First-principles data

According to PBEsol ΔSCF on r2SCAN+rVV10 geometries, a surface Co atom (bonded to 9 Co, and to O of the adsorbate; 0.3 Å above the adsorbate-free surface's top heavy atom) beside intact adsorbed N2O on clean Co(0001) (surface concentration Γ = 1.19 nm⁻²) (remark: its calibration, in a metal, may not carry over; at best metastable, as a reacted form is lower; about the mean of a spin-split line) has an E$_{B}$(Co 2p3/2) (E$_{F}$ = 0, calibrated to one experimental line) of 778.28 eV.